Calculated properties

| compound | space group | functional | remark | ΔE_mix vs. C2/m Fr₂Li₃I₅ and C2/m Fr₂Li₃Br₅ [meV per atom] |
|---|---|---|---|---|
| Fr₂Li₃I₂Br₃ | C2/m | PBEsol | doubtful: the cell and its end members may not have kept one structure | 2.763 |